DFT results

According to scalar-relativistic r²SCAN, the titanium–platinum neutral-atom pair in isolation (lowest electronic state found, relative to the separate atoms) (remark: not checked against measurements) has an E_int at R = 0.3 Å of 9616.6 eV, an E_int at R = 0.35 Å of 6432.5 eV, an E_int at R = 0.4 Å of 4401.9 eV, an E_int at R = 0.45 Å of 3090.8 eV, an E_int at R = 0.5 Å of 2230.3 eV and an E_int at R = 0.6 Å of 1233.5 eV.
At the ωB97M-V/SMD//B3LYP-D4 with no outer waters level, the uncharged aqueous species [AgI(H₂O)] (linear, singlet) shows a silver–iodine Wiberg bond order (WBO) of 0.47 and a silver–water Wiberg bond order (WBO) of 0.15.
According to r²SCAN-D4//ωB97X-D3(BJ), the gas-phase ion-pair formation e⁻ + Hmmp → (CH3)2COH⁺ + CH2OMe⁻ (rearranged) + e⁻ (parent molecule: 1-methoxy-2-methyl-2-propanol) (remark: not checked against measurements) has a thermochemical threshold Eth(0 K) of 7.63 eV.
According to B2GP-PLYP-D3(BJ)//ωB97X-D3(BJ), the gas-phase dissociation GaPhCl2 → GaPhCl + Cl (remark: not checked against measurements) has a ΔE_diss(0 K) of 4.40 eV.